Calculated properties

Compound; Space group; Method; Electron phonon coupling lambda; Three lowest branches share of lambda [%]; Superconducting temperature [K]; Superconducting temperature anisotropic [K]; Sommerfeld coefficient with phonon enhancement [mJ/(K² mol of formula units)]; States of both spins at Fermi level [per eV per atom]
Hf₄AlSnC₂; P6̄m2; PBEsol + spin-orbit coupling; 0.25; 20; 0.00; 0.00; 6.9; 0.29
Y2RhSi3; P63/mmc; r2SCAN; 0.26; 7; 0.00; 0.00; 4.6; 0.26
Ti₈CuAg₃; P4/mmm; r2SCAN; 0.34; 21; 0.00; 0.00; 20; 0.54
Ti2VSi6; C222; r2SCAN; 0.25; 15; 0.00; 0.00; 8.1; 0.31